Simulation summary

compound & space group & system & method & calculated lowest direct band-gap energy E$_{dir}$ [eV] & expt. \\
\hline
Cd3AsClI2 & Pm & - & HSE06 & 1.592 & - \\
silver lanthanum molybdate (LaAgMo$_2$O$_8$) & I$\bar{4}$ & - & r2SCAN+rVV10 & 2.779 & - \\
gamma-lithium aluminate & - & - & HSE06 & 6.563 & - \\
gallium antimonide-I & - & +1.5% shear strain between [110] and [001] & HSE06 & 0.709 & unstrained GaSb (sphalerite, F-43m): band gap 0.72 eV \\